{"compound": "orthorhombic TaLaO₄", "space_group": "Pna2₁, No. 33", "method": "HSEsol", "net magnetization [μB/atom]": 0.00}
{"compound": "monoclinic AlZnAsS", "space_group": "Cc, No. 9", "method": "the study of doping limits (r²SCAN, against HSE06's band edges)", "p-type doping limit above the VBM [eV]": 0.63, "E_C − E_F at the n-type doping limit [eV]": 0.90, "lower of the n-type and p-type doping limits [eV]": 0.63}
{"compound": "Ir3Pt19Cu2Si12", "space_group": "P-42m", "method": "DFT (r2SCAN)", "density [g cm⁻³]": 14.47, "signed distance to the hull of all other phases (positive above) [meV per atom]": 20, "electronic density of states at the Fermi level N(E_F) [per eV per atom]": 0.26}
{"compound": "Ca2RuCl6", "space_group": "C2/m", "method": "r²SCAN+rVV10", "net magnetization [μB/atom]": 0.00}